Calculations on TiRuGe (space group P63/mmc) with r²SCAN+D3(BJ)+SOC yield a formation energy per atom of -0.62 eV/atom.

Calculations on MgSn2ZnSe4 (space group P-42m) with DFT (r2SCAN) yield a formation energy per atom of -0.56 eV/atom.

Calculations on TiRh$_{2}$Mn (space group Fm$\bar{3}$m) with hybrid DFT (HSE06) yield a formation energy per atom of -0.93 eV/atom.

Calculations on In$_{3}$RuMg$_{2}$ (space group R$\bar{3}$m) with DFT (LDA) (remark: doubtful: it includes the strain energy of another functional's geometry) yield a formation energy per atom of -0.02 eV/atom.

With DFT-PBEsol, we obtain for TiVB4 (space group Immm) a formation energy per atom of -0.96 eV/atom.

With PET-OMat-S (machine-learned potential), we obtain for tantalum monoarsenide (space group I4$_{1}$md) a formation energy per atom of -0.53 eV/atom.

With hybrid DFT (HSE06), we obtain for ordered Ga$_{0.25}$Al$_{0.75}$P$_{0.75}$Sb$_{0.25}$ (space group Amm2) a formation energy per atom of -0.52 eV/atom.

Calculations on CrB-type YGe (space group Cmcm) with DFT-PBEsol yield a formation energy per atom of -0.97 eV/atom.